DFT results

compound; symmetry; case; functional; remark; result
a-InZnO (In:Zn = 1:5); -; "In atom (bonded to 5 O and 1 H; to 5 O without the defect; 2.07 Å from the defect) at interstitial H (charge -1; as H on metal; nearest metals Zn at 1.6 Å, In at 2.1 Å, Zn at 2.6 Å, Zn at 3.2 Å and Zn at 3.2 Å)"; r2SCAN; "not checked against measurements; a learned potential made the glass; usually not the lowest form at this charge; without the cell's charged background, about 0.2 eV higher per unit of positive charge; with the core hole its sign may differ"; "initial-state ΔBE(In 1s) vs. the In mean in the defect-free film 0.10 eV; initial-state chemical shift of the In 1s XPS binding energy from the same atom's defect-free value -0.12 eV"
diffusion of the Si vacancy along the coincidence interface of tetragonal MoSi2(110) with Ti(0001); -; heterointerface cell of 4:9 surface cells at 0.1°, Ti lattice strained to fit by 2.8% and 2.5%; RPBE; "the same calculation in r2SCAN missed its lab check; an idealized interface"; segregation energy referenced to the identical defect in bulk MoSi₂ (negative values favor segregation) -1.62 eV
W(110) with 8.0 F/nm² on the terrace; -; etch step *WOF2 + *F → WOF3(g) (the W is an adatom, and takes F from the terrace), 1.13 nm² supercell; r2SCAN+rVV10; the saddle may be that of another motion; zero-point energy correction to the barrier height -0.02 eV
amorphous InGaZnO_x (In/Ga/Zn molar ratio 2/1/1); -; "Zn atom (bonded to 4 O; 3.84 Å from the defect) at an O vacancy (charge +2; the missing O was bonded to 1 In, 1 Ga and 2 Zn; nearest metals Zn at 1.9 Å, Ga at 2.0 Å, In at 2.0 Å, Zn at 2.7 Å and Zn at 3.7 Å)"; HSE06 on r2SCAN geometries; "such values missed their lab check; a learned potential made the glass; includes a lasting rearrangement of the glass"; ⁶⁷Zn quadrupole coupling C_Q (eQV_zz/h) -12.8 MHz
amorphous SiO₂ (4.1 F nm⁻²); -; reaction Si* + F* + Ga(NMe2)3(g) → Si(NMe2)* + GaF(NMe2)2(g) at a top Si atom (originally bonded to 3 O and 1 F), 1.45 nm² supercell; ωB97M-V//r2SCAN+rVV10; "not checked against measurements; a state may be metastable; one patch of a glass that a learned potential made"; ΔE of ligand uptake -0.03 eV
gaseous Ga(OiPr)2; -; name: diisopropoxogallium; binary-encounter-Bethe (BEB) theory on Hartree-Fock orbitals with an ωB97M-V threshold; not checked against measurements; "total electron impact ionisation cross-section at 50 eV 19.3 Å²; total electron impact ionisation cross-section at 70 eV 21.0 Å²; total electron impact ionisation cross-section at 100 eV 20.9 Å²; total electron impact ionisation cross-section at 200 eV 17.2 Å²; total electron impact ionisation cross-section at 500 eV 10.4 Å²; total electron impact ionisation cross-section at 1000 eV 6.46 Å²"
hafnium zirconate (HfZrO₄); Pc, monoclinic; defect pair of an O monovacancy and C on the O site (V_O–C_O), polar orthorhombic phase, Hf and Zr in alternate (001) planes, charge +2, on the O site with 2 Hf at 2.04 to 2.14 Å and 1 Zr at 2.17 Å and the O site with 2 Zr at 2.03 to 2.16 Å and 1 Hf at 2.13 Å, atom: Hf with 5 O at 2.07 to 2.14 Å and 1 C at 2.17 Å, 2.2 Å from the defect; PBEsol ΔSCF on r2SCAN geometries; "such values missed their lab check, which had only other elements; the frozen core may make Hf's shifts 10 to 20% too large"; E_B(Hf 4f) − E_B(Hf 4f, perfect crystal) -0.35 eV
SiH₄ on the unpassivated (10-10) face of wurtzite ZnO; -; coverage 0.75 per nm², reacted: split into SiH3 (on O) and H (on Zn), 1 Si-H bond opened; rev-vdW-DF2//r2SCAN+rVV10; "not checked against measurements; other products may be lower"; reactive adsorption energy relative to the gas-phase molecule (negative = exothermic) -1.49 eV
dissociation of adsorbed SiBrCl into SiCl* and Br* on Si-terminated NbSi₂(10-12); -; -; RPBE//rev-vdW-DF2; "the saddle has no imaginary mode on a rigid slab; the surface itself rearranges"; barrier height from the adsorbed reactant to the transition state 0.24 eV
dissociative electron attachment to gas-phase InH₂(OH₂) producing InH₂⁻ and H₂O; -; -; ωB97M-V//ωB97X-D3(BJ); not checked against measurements; E_th (thermochemical, 0 K) -1.01 eV
SrTiO₃ (perovskite, 4 f.u.) with Ta-for-Ti substitution (×2) and Sr vacancy (×1); -; lowest-energy configuration found, zero stress, space group C2, pseudocubic axes with a ≤ b ≤ c; r2SCAN+rVV10; "not checked against measurements; its symmetry isn't settled; omits the quantum motion that keeps real SrTiO3 non-polar; includes local shifts around the defects"; "mean Ti polar displacement along the a axis 0.000 angstrom; average polar displacement of Ti along b 0.027 angstrom; site-averaged Ti polar displacement δ_c 0.000 angstrom"
gaseous TaCl3(OiPr)⁻; -; singlet, anion of: trichloro(isopropoxo)tantalum; PBE0-D3(BJ)//ωB97X-D3(BJ); -; ΔE_elec(triplet − singlet) 0.09 eV